First-principles data

| formula | space group | case | functional | remark | result | expt. |
|---|---|---|---|---|---|---|
| A15 trivanadium silicide | - | - | GGA-PBEsol | - | formation enthalpy -0.52 eV/atom | formation enthalpy -150.7 kJ/mol, or -0.3905 eV/atom (cubic) |
| tetragonal ordered Zr0.25Ti0.75N (1 0 0) | I4/mmm, no. 139 | 8.6 Å thick | DFT-LDA | doubtful: it includes the strain energy of another functional's geometry | E_surf 1.73 J m-2 | - |
| tetragonal Zn5SSe2Te2 | I-4m2, no. 119 | - | GGA-PBEsol | - | lowest zone-centre optic mode frequency (negative when imaginary) 44.22 cm-1 | - |
| orthorhombic ordered Hf0.5Zr0.5Ge (0 1 0) | Pmc2_1, no. 26 | 5.3 Å thick | r²SCAN | - | ⟨dNN⟩ 2.648 Å; geometric slab thickness excluding atomic radii 4.551 Å; separation of the closest pair of atoms 2.568 Å | - |
| triclinic Rh3Al2Pt22 | P1, no. 1 | well-separated dopants | GGA-PBEsol | - | electronic DOS in a window of about ±0.4 eV centered on the Fermi energy 1.201 states/eV per atom | - |
| tetragonal K3PdH5 | P4/mbm, no. 127 | neutral H vacancy (1-fold site), supercell of 36 atoms | HSE | - | avg. 1NN radial relaxation around the defect (+ outward, − inward) -0.001 Å; greatest distance moved by any host atom 0.116 Å | - |
| hexagonal Zr6RhBi2 | P-62m, no. 189 | - | GGA-PBEsol | - | electronic DOS in a window of about ±0.4 eV centered on the Fermi energy 0.845 states/eV per atom | - |
| tetragonal RhNi4 (1 0 1) | I4/m, no. 87 | 9.0 Å thick | r²SCAN+rVV10 | doubtful: it includes the strain energy of another functional's geometry | E_surf 2.88 J m-2 | - |
| trigonal HfZrC | P3m1, no. 156 | - | SevenNet-l3i5 (machine-learned potential) | - | formation enthalpy -0.73 eV/atom | - |
| rhombohedral KLi2AsBr6 | R-3, no. 148 | - | PET-OMAD-S (machine-learned potential) | without LO-TO splitting | maximum zone-center phonon frequency (no LO-TO splitting) 291 cm-1 | - |
| YSc2InN | P4/mmm | neutral In vacancy, 30-atom cell, from the pure elements | GGA-PBEsol | - | formation energy 3.94 eV | - |
| trigonal HgBiAs (11-20) | P3m1, no. 156 | 10.2 Å thick | MS-B86bl | - | ionisation energy 4.24 eV | - |
| half-Heusler TiRhSb (1 1 0) | F-43m, no. 216 | 4.3 Å thick | BEEF-vdW | - | computed lowest direct bandgap 0.473 eV | - |
| monoclinic Ta2RuPt (0 0 1) | C2/m, no. 12 | 4.8 Å thick | GGA-PBEsol | doubtful | electronic DOS in a window of about ±0.2 eV centered on the Fermi energy 1.095 states/eV per atom | - |
| orthorhombic Zr4InN2 | Cmcm, no. 63 | neutral N vacancy, supercell of 28 atoms | r²SCAN+SOC | - | electronic DOS in a window of about ±0.4 eV centered on the Fermi energy 0.445 states/eV per atom | - |
| monoclinic Pt4Ni3Ga | C2/m, no. 12 | - | r²SCAN | - | electronic DOS in a window of about ±0.4 eV centered on the Fermi energy 0.842 states/eV per atom; spin polarisation near the Fermi level -56.96 %; highest spin moment of any atom 0.918 μB | - |
| tetragonal Pb2TiNbO6 | P4/mmm, no. 123 | Ru dopant on a Ti site, 1 of 4 replaced | rev-vdW-DF2 | - | electronic DOS in a window of about ±0.4 eV centered on the Fermi energy 0.179 states/eV per atom | - |
| monoclinic Zr6Al2GaN3 | C2/m, no. 12 | - | r²SCAN | - | mass per unit volume 6.054 g cm⁻³; ⟨dNN⟩ 2.441 Å; lattice constant a 5.616 Å; lattice constant b 9.730 Å; cell length c 7.400 Å; conventional-cell β 104.7 deg | - |
| V5Ru2 | C2/m | (100) surface, 13.9 Å film | optB88-vdW | - | vacuum work function 4.22 eV | - |
| MoPt2Cu | P4/mmm | - | PET-OMat-S (machine-learned potential) | - | formation enthalpy -0.29 eV/atom | - |
| tetragonal Pt5Al | P4/mmm, no. 123 | - | r²SCAN | - | electronic DOS in a window of about ±0.2 eV centered on the Fermi energy 1.060 states/eV per atom | - |
| rhombohedral Ga3AlN2P2 (11-20) | R3m, no. 160 | 7.0 Å thick | HSE | - | computed lowest direct bandgap 1.828 eV | - |
| monoclinic Hg3S2Te (0 1 0) | Cc, no. 9 | 19.4 Å thick | GGA-PBEsol | - | electron affinity χ 5.05 eV | - |
| trigonal ordered HfSe0.5Te1.5 | P-3m1, no. 164 | - | MACE-MPA-0+D3(BJ) (machine-learned potential) | - | formation enthalpy -0.95 eV/atom | - |